DFT results

compound; symmetry; theory; result
ordered Mg0.25Cd0.75Te; R3m; GGA-PBEsol; minimum optical phonon frequency ω_min at the Γ point (imaginary modes negative) 23.29 cm-1
ordered Cd0.8Zn0.2S; R3m; GGA-PBEsol; average electron effective mass 0.12 mₑ